{"compound": "fluorosilicate glass (SiOF) with 7% F (modelled as Si36F8O68)", "system": "reaction Si-O + NH3 → Si-NH2 + H-O of one molecule with one Si-O bond, at one 1.63 Å bond picked for a low transition state and for a low product, with the attacked Si bonded to 4 O, and the leaving O to 2 Si at an angle of 123° to the bond", "method": "PBE0-D3(BJ) on r2SCAN+rVV10 geometries", "remark": "not checked against measurements; the glass is a bond-switching model; other bonds change too", "encounter complex energy relative to the infinitely separated molecule and glass [eV]": -0.42}
{"compound": "zinc-blende GaAs", "space_group": "F-43m", "system": "Sr on Ga's site, with the pure elements as reservoirs", "method": "r2SCAN with HSE06 band edges", "remark": "not converged with the cell's size; not checked against measurements", "formation energy with the Fermi level at midgap [eV]": 1.10, "stable charge state q at midgap E_F [e]": -1}
{"compound": "quartz (SiO2)", "space_group": "P3_221, #154", "system": "point defect O_i, charge +1, spin 1/2, about C1 symmetry, nucleus: Si with 4 O at 1.60 to 1.64 Å, 3.92 Å from the atom with the most spin", "method": "r2SCAN on HSE06 geometries", "Voronoi spin population of the atom [electrons]": 0.000}
{"compound": "phosphosilicate glass with one P to eight Si (modelled as Si32P4O74)", "system": "reaction P=O + NH3 → P(NH2)-OH of one molecule with one P=O bond, at one 1.46 Å bond picked as typical, with the attacked P bonded to O at 1.46, O at 1.55, O at 1.57 and O at 1.58 Å, and the double bond's O to 1 P", "method": "r2SCAN+rVV10", "remark": "this method missed its lab check on reaction energies; the glass is a bond-switching model", "G(products) − G(reactants) at 25 °C with each gas at 1 bar [eV]": 1.32, "G(products) − G(reactants) at 400 °C with each gas at 1 bar [eV]": 1.97, "G(products) − G(reactants) at 900 °C with each gas at 1 bar [eV]": 2.79}